Simulation summary

r2SCAN+U gives NaFe₂O₃ [No. 11] an electron density of states mass of 4.1 m_e, an effective density of conduction states at 300 K of 2.1e+20 per cm³, a distance to the next conduction band of its spin of 0.00 eV, a distance to the conduction bottom of the other spin of 1.76 eV, a hole mass of 7.0 m_e and a hole density of states mass of 5.3 m_e.